{"compound": "orthorhombic Sn₂GeSiO₈", "space_group": "Cmmm, No. 65", "system": "neutral oxygen vacancy (VO) (next to 1 Ge and 2 Sn), 24-atom cell", "method": "PBEsol", "computed maximum gap around the Fermi energy [eV]": 1.545, "computed energy of the lowest unoccupied state relative to the highest occupied state [eV]": 1.545}
{"compound": "cubic ordered Al₀.₇₅In₀.₂₅Sb", "space_group": "P-43m, No. 215", "system": "neutral aluminum-on-antimony antisite defect (AlSb), 32-atom cell", "method": "LDA", "computed maximum gap around the Fermi energy [eV]": 0.631, "computed energy of the lowest unoccupied state relative to the highest occupied state [eV]": 0.000}
{"compound": "cubic perovskite TiSrO₃", "experimental value": "band gap 3.2 eV (298 K)", "method": "PBE0", "computed maximum gap around the Fermi energy [eV]": 4.014, "computed energy of the lowest unoccupied state relative to the highest occupied state [eV]": 4.014}
{"compound": "scheelite WSrO₄", "space_group": "I4₁/a, No. 88", "method": "r²SCAN+rVV10", "computed maximum gap around the Fermi energy [eV]": 4.769, "computed energy of the lowest unoccupied state relative to the highest occupied state [eV]": 4.769}